Computed values

crystal, space group, system, theory, remark, result
inward diffusion of H at the Ru/Si-terminated CsCl-type RuSi(110) surface, -, "1.4 H/nm², most stable surface site → most stable subsurface site within the top 2.15 Å", r2SCAN+rVV10 on rescaled rev-vdW-DF2 geometries, not checked against measurements, overall barrier (without zero-point energy) 1.22 eV
Ba1 P2 Pd2, "P4/mmm, tetragonal", r2SCAN-optimized geometry, HSE06 + Boltzmann transport with a constant mean free path, not checked against measurements, "transverse orbital magnetoresistance Δρ/ρ (averaged over three axes, with field times mean free path at 100 T nm) 0.39 %; transverse orbital magnetoresistance Δρ/ρ (averaged over three axes, with field times mean free path at 1000 T nm) 13 %; longitudinal orbital magnetoresistance Δρ/ρ (averaged over three axes, with field times mean free path at 100 T nm) 0.11 %; longitudinal orbital magnetoresistance Δρ/ρ (averaged over three axes, with field times mean free path at 1000 T nm) 2.3 %"
"Si(001)-(2×1), otherwise clean, 1 subsurface Sb atom under the site", -, "reaction Cl* + H* → HCl(g) (recombinative desorption) at the two atoms of one dimer (Si-Cl and Si-H), 2.36 nm² supercell", HSE06-D3(BJ)//r2SCAN+rVV10, r2SCAN+rVV10 missed its lab check on barriers; a lower path may exist; its electronic state is in doubt; no saddle was found, activation barrier 2.92 eV
Cl⁺ + Os + 2e⁻ channel in the electron ionization of gas-phase OsCl, -, -, B2GP-PLYP-D3(BJ)//ωB97X-D3(BJ), "not checked against measurements; includes a large, rough spin-orbit shift", thermochemical threshold energy at 0 K 16.42 eV
gaseous TiH4, -, name: titanium tetrahydride, ωB97M-V//ωB97X-D3(BJ), -, H 1s share of the orbital emptied by vertical ionization 60 %; Ti 3d share of the orbital emptied by vertical ionization 35 %; root-mean-square radius of the orbital emptied by vertical ionization 1.6 Å
unimolecular gas-phase decomposition of Rh(PH₃) to Rh + PH₃, -, -, r2SCAN-D4//ωB97X-D3(BJ), not checked against measurements; a ground state's spin is unsure; an atom's spin-orbit lowering may be too small, bond dissociation energy at 0 K 1.90 eV
amorphous Ti₅Si₃ (a-Ti₅Si₃), -, "melt-quenched, static structure", PBEsol + Kubo-Greenwood, the same calculation in r2SCAN missed its lab check on glasses; a learned potential made the glass, residual resistivity 198 μΩ cm
beta-SiC, -, "native C interstitial, 3C polytype, charge +1, spin 1/2, about D2 symmetry, nucleus: Si with 4 C at 1.87 to 1.89 Å, 7.35 Å from the atom with the most spin, mean of 4 alike", HSE06, the isotropic part lacks core polarization, isotropic ²⁹Si hyperfine coupling a -6.62 MHz; axial ²⁹Si hyperfine coupling b (A∥ = a + 2b) -0.17 MHz
Pd, "Fm3̄m, cubic", "N–vacancy complex, vacancy creation plus N insertion beside 5 Pd, NH₃ dissociating to supply N and give off H₂", r2SCAN+rVV10 on rescaled r2SCAN geometries, "not checked against measurements; run without spin, though r2SCAN would give the crystal moments", solution energy (without zero-point energy) 3.19 eV; solution energy (with zero-point energy from r2SCAN) 2.76 eV
anatase TiO₂, "I4₁/amd, tetragonal", "Ti-site vacancy, most stable configuration of each charge state", HSE06, an unsure charge correction; not checked against measurements, "relaxation volume (charge -4, Fermi level at the valence band top) 4.7 Å³; relaxation volume (charge -4, Fermi level at the conduction band bottom) 5.6 Å³"
antipolar Pbca phase of ZrO₂ with Mg substituted on 3.12% of the cation sites and 1.56% of the O sites vacant for charge compensation, -, "on a (111) polar-phase template at -3% epitaxial strain, in its own energetically favored orientation, one Zr₃₁MgO₆₃ quasirandom configuration", HSE06 on r2SCAN+rVV10 geometries, not checked against measurements, energy relative to the polar Pca21 film -15.1 meV per formula unit
the gas-phase dissociative ionization e⁻ + InClBr2 → InBr2⁺ + Cl + 2 e⁻, -, -, PBE0-D3(BJ)//ωB97X-D3(BJ), not checked against measurements, thermochemical threshold energy at 0 K 11.39 eV
Ga1 In1 O4 Zn1, "P2/m, monoclinic", "Sn on the In site paired with an In-site vacancy, Ga and Zn ordered in rows, charge -1, spin 1/2, on the In site with 6 O at a mean 2.19 Å and the In site with 6 O at a mean 2.19 Å, about C1 symmetry, nucleus: In with 6 O at 2.14 to 2.22 Å, 5.07 Å from the atom with the most spin", DD-PBE0 on HSE06 geometries, -, net spin on the atom (in its Voronoi cell) 0.000 electrons
polar orthorhombic (Pca21) Hf0.5Zr0.5O2 with Gd on 6.25% of the cation sites and compensating vacancies on 1.56% of the O sites, -, "(001) film at +1% biaxial strain, one quasi-random Hf15Zr15Gd2O63 cell, single domain, axis 1 the long one and 3 along the polarization as counted from fluorite", PBEsol, not checked against measurements, elastic constant C11 313 GPa; elastic constant C22 357 GPa; elastic constant C33 346 GPa; elastic constant C23 115 GPa; elastic constant C13 99 GPa; elastic constant C12 117 GPa
an O vacancy near the interface of amorphous HfO2 on amorphous InGaZnO4, -, "6.3 Å into the amorphous InGaZnO4 from interface 1, total charge +2, reaction: H in the O vacancy + H on a nearby anion → the vacancy + H2", HISS, "one path at one site in one model; the end was held apart, and is no minimum; the H2 is bound to the site; a doubtful saddle; no saddle lies above both ends; not checked against measurements", reverse barrier 0.00 eV
Cl_O in amorphous In-Ga-Zn-O (In:Ga:Zn = 3:1:1), -, "O site originally coordinated by two Zn (2.00, 2.06 Å) and two In (2.12, 2.21 Å), Fermi level at the CBM, relative to ½Cl₂ and ½O₂", r2SCAN, a learned potential made the glass; not checked against measurements; one site in one model, formation energy (charge +1) 1.25 eV
gaseous Ag(CO), -, name: carbonylsilver, binary-encounter-Bethe (BEB) theory on Hartree-Fock orbitals with an ωB97M-V threshold, not checked against measurements; Hartree-Fock's electronic state may differ from DFT's, total electron-impact ionization cross section at 8 eV 0.358 Å²; total electron-impact ionization cross section at 10 eV 0.907 Å²; total electron-impact ionization cross section at 12 eV 1.33 Å²; total electron-impact ionization cross section at 15 eV 1.93 Å²; total electron-impact ionization cross section at 20 eV 3.33 Å²; total electron-impact ionization cross section at 30 eV 5.49 Å²
bare Cu(111) surface, -, "H2O adsorbed on a full inhibitor layer of 2,2,6,6-tetramethyl-3,5-heptanedione (enol) (bound by Hthd → C11H19O2* + ½ H2; 1.3 per nm²), surface cell area 1.48 nm²", transition-state theory on optB88-vdW//r2SCAN+rVV10, r2SCAN+rVV10 missed its lab check on layers' densities and losses; includes a rearrangement of the surface, Arrhenius activation energy of molecular desorption (250 °C) 0.68 eV; log10 of the rate constant of molecular desorption in s⁻¹ (150 °C) 8.2; log10 of the rate constant of molecular desorption in s⁻¹ (250 °C) 9.7; log10 of the rate constant of molecular desorption in s⁻¹ (350 °C) 10.8; log10 of the rate constant of molecular desorption in s⁻¹ (450 °C) 11.5
In-Zn-O in the amorphous phase (In:Zn at. ratio 1:3), -, "O atom (bonded to 4 Zn; 2.69 Å from the defect) at interstitial H (charge -1; as H on metal; nearest metals Zn at 1.7 Å, Zn at 1.7 Å, Zn at 2.6 Å, In at 3.0 Å and Zn at 3.1 Å)", LAK on r2SCAN geometries, "such values missed their lab check; a learned potential made the glass; usually not the lowest form at this charge; includes a lasting rearrangement of the glass; the sign means little, as η is near 1", quadrupole coupling C_Q of ¹⁷O -2.13 MHz
a-InGaZnO (In:Ga:Zn = 2:1:3), -, "O atom (bonded to 1 Ga and 3 Zn; 3.02 Å from the defect) at an O vacancy holding two H (charge +2; as one H on metal and a hydroxyl; the missing O was bonded to 1 In and 2 Zn; nearest metals Zn at 1.9 Å, In at 2.2 Å, Zn at 2.4 Å, In at 3.1 Å and Zn at 3.6 Å)", HSE06 on r2SCAN geometries, such values missed their lab check; a learned potential made the glass, quadrupole coupling C_Q of ¹⁷O 3.36 MHz
monoclinic ZrO₂, "P2₁/c, monoclinic", "Ru at an interstitial site, each chemical potential set to the energy per atom of the pure element", rev-vdW-DF2 with HSE06 band edges, a lower state may be missing; not checked against measurements, formation energy with Fermi level in mid gap 3.77 eV; most stable charge with Fermi level in mid gap 2 e
Mo1 Ni3, "Pmmn, orthorhombic", "(100) top surface, current along [001], single crystal, fully diffuse surfaces, setting with a < b", r2SCAN + a Boltzmann size-effect model, not checked against measurements; its bulk resistivity comes from a calculation that missed its lab check, square-wire resistivity at 295 K (5 nm wide) 142 μΩ cm; square-wire resistivity at 295 K (10 nm wide) 97.2 μΩ cm; square-wire resistivity at 295 K (20 nm wide) 75.8 μΩ cm
Sb4 Zr5, "P6₃/mcm, hexagonal", r2SCAN-optimized geometry, r2SCAN + SOC + Boltzmann transport with a constant mean free path, not checked against measurements, "transverse orbital magnetoresistance Δρ/ρ (averaged over three axes, with field times mean free path at 100 T nm) 3.6 %; transverse orbital magnetoresistance Δρ/ρ (averaged over three axes, with field times mean free path at 1000 T nm) 61 %; longitudinal orbital magnetoresistance Δρ/ρ (averaged over three axes, with field times mean free path at 100 T nm) 1.7 %; longitudinal orbital magnetoresistance Δρ/ρ (averaged over three axes, with field times mean free path at 1000 T nm) 23 %"
tetragonal PbTiO₃(001) film (space group P4mm) between two short-circuited SrO-terminated SrRuO₃(001) electrodes, -, "17 cation planes thick, ending in TiO2, cubic perovskite SrRuO3 strained to fit the film, abrupt single-domain model, with Al in place of all the outermost cations at its top interface, polarized toward the top interface, reached by spontaneous reversal from the opposite polarity, at the interface that the polarization points away from", r2SCAN+rVV10, not checked against measurements; the film reconstructed here, areal density of contacts from the film's Ti to the electrode's O 6.6 per nm²; shortest length of contacts from the film's Ti to the electrode's O 2.29 Å; mean length of contacts from the film's Ti to the electrode's O 2.29 Å; areal density of contacts from the film's O to the electrode's Sr 26.6 per nm²; shortest length of contacts from the film's O to the electrode's Sr 2.55 Å; mean length of contacts from the film's O to the electrode's Sr 2.55 Å
vacant O site in amorphous Ga–Zn oxide (Ga:Zn = 1:1), -, "32 sampled electron trap sites, E_F at the CBM", DD-PBE0, a learned potential made the glass; not checked against measurements, share of sites whose stable charge is 0 97 %; share of sites whose stable charge is +2 3 %
gaseous Ga(NHMe)3⁻, -, "doublet, anion of: tris(methylamido)gallium", ωB97X-D3(BJ), the ion is at best metastable, zero-point energy 4.352 eV
wurtzite ZnO, -, "Ga on the Zn site paired with a Zn-site vacancy, charge 0, spin 1/2, about C1 symmetry, nucleus: O with 4 Zn at 1.96 to 1.99 Å, 3.01 Å from the atom with the most spin, the lower in isotropic coupling's size of 2 such", r2SCAN on HSE06 geometries, in a test radical the isotropic part was over 25% off the all-electron value, isotropic ¹⁷O hyperfine coupling a -4.49 MHz; axial ¹⁷O hyperfine coupling b (A∥ = a + 2b) -7.16 MHz
wurtzite AlN with 8.33% Mg and 8.33% Hf on the cation sublattice, -, "cell and ions relaxed to zero stress, single Al₄₀Mg₄Hf₄N₄₈ SQS cell", r2SCAN, -, longitudinal sound speed along c at open circuit 9.17 km/s
NH₃* dissociation to NH₂* + H* on Cl/Mo(110) with 5.3 Cl atoms/nm², -, supercell area of 1.12 nm², harmonic transition-state theory on rev-vdW-DF2, "this method missed its lab check on clean surfaces' barriers; the layer rearranges into a higher form than its reference, and a lower one may exist; any barrier to entering the layer is left out", "log10 of the reaction probability per collision from the gas (300 °C, if the layer doesn't block it) -3.0"
neutral S atom interacting with a neutral Ar atom in vacuum, -, "projectile: Ar, target: S at rest, energy: lab frame, scattering: classical, potential: repulsive part, state: lowest found", scalar-relativistic r2SCAN, not checked against measurements, nuclear stopping cross section (at 225 eV) 372 eV Å²; nuclear stopping cross section (at 674 eV) 641 eV Å²; nuclear stopping cross section (at 2246 eV) 918 eV Å²; nuclear stopping cross section (at 6738 eV) 1180 eV Å²
an N dangling bond (backed by three Ga) with added H near the interface of Al2O3 on GaN(0001), -, "1.2 Å into the GaN from interface 2, the N face, (000-1), of GaN against Al2O3", HISS, one site in one model; a lower structure may be missing; not checked against measurements, binding energy (positive if bound) relative to a free H atom (charge 0 before and after) 4.82 eV; binding energy (positive if bound) relative to a free H atom (Fermi level at the VBM of GaN) 4.82 eV; binding energy (positive if bound) relative to a free H atom (Fermi level at mid-gap of GaN) 4.51 eV; binding energy (positive if bound) relative to a free H atom (Fermi level at the CBM of GaN) 2.48 eV
Σ9 (221)[1-10] symmetric tilt grain boundary in rock-salt ZrN, -, -, r2SCAN, -, shortest N-N distance 2.85 Å; shortest N-Zr distance 2.12 Å; shortest Zr-Zr distance 2.95 Å